First-principles data

fcc Al Σ3(112)[1-10] symmetric tilt GB with Cu solute, substituting for Al, 5.12 solute atoms per nm²
functional: r2SCAN + Landauer transport
remark: this method missed its lab check on pure metals' clean boundaries; may not be converged
Δγ_GB (specific resistance change from the clean GB): 0.073 fΩ m²
resistance-area product: 0.411 fΩ m²
mean electron reflection probability: 36.8 %
Landauer conductance per unit cross-sectional area: 0.8941 ×10¹⁵ S/m²

cobalt at a Σ5 coincidence-site-lattice symmetric tilt boundary in fcc Ir, (310) plane and [001] tilt axis, substituting for Ir, 4.28 solute atoms per nm²
functional: r2SCAN + Landauer transport
remark: this method missed its lab check on pure metals' clean boundaries; the solute hardly binds there; the solute's site lies off the boundary plane; the functionals differ widely on the added resistance; what a magnetic solute adds depends strongly on the functional; may not be converged
Δγ_GB (specific resistance change from the clean GB): 0.060 fΩ m²
resistance-area product: 0.850 fΩ m²
mean electron reflection probability: 63.4 %
Landauer conductance per unit cross-sectional area: 0.7467 ×10¹⁵ S/m²

Al-for-Si substitution at the (101) twin boundary of C54-TiSi2, 2.49 solute atoms per nm², with a the shortest axis and c the longest
functional: LAK + Landauer transport
remark: the same calculation in r2SCAN missed its lab check on pure metals' clean boundaries; may not be converged
Δγ_GB (specific resistance change from the clean GB): -0.005 fΩ m²
resistance-area product: 0.960 fΩ m²
mean electron reflection probability: 38.3 %
Landauer conductance per unit cross-sectional area: 0.3993 ×10¹⁵ S/m²

Ni substituting for Al at the Σ3 (112)[1-10] symmetric tilt grain boundary in L12 Al3Sc, 0.61 solute atoms per nm²
functional: r2SCAN + Landauer transport
remark: this method missed its lab check on pure metals' clean boundaries; may not be converged
Δγ_GB (specific resistance change from the clean GB): 0.14 fΩ m²
resistance-area product: 1.92 fΩ m²
mean electron reflection probability: 52.0 %
Landauer conductance per unit cross-sectional area: 0.2703 ×10¹⁵ S/m²

Co at the Σ9 (221)[1-10] symmetric tilt grain boundary in fcc Cu, substituting for Cu, 1.3 solute atoms per nm²
functional: r2SCAN + Landauer transport
remark: this method missed its lab check on pure metals' clean boundaries; the solute hardly binds there; the solute's site lies off the boundary plane; the functionals differ widely on the added resistance; what a magnetic solute adds depends strongly on the functional; may not be converged
Δγ_GB (specific resistance change from the clean GB): 0.028 fΩ m²
resistance-area product: 0.276 fΩ m²
mean electron reflection probability: 23.9 %
Landauer conductance per unit cross-sectional area: 0.8665 ×10¹⁵ S/m²